Simulation summary

With r²SCAN on HSE06 geometries, we obtain for v_Ga-Te_As in ZB gallium(III) arsenide (charge -1, spin 1/2, about Cs symmetry, nucleus: As with 3 Ga at 2.42 to 2.45 Å, 3.68 Å from the atom with the most spin, mean of 2 alike) (remark: sensitive to the k-mesh; the isotropic part lacks core polarization; in a test radical the isotropic part was over 25% off the all-electron value) an isotropic hyperfine coupling to arsenic-75 of 101 MHz and a ⁷⁵As anisotropic hyperfine constant b (A∥ = a + 2b) of 16.6 MHz.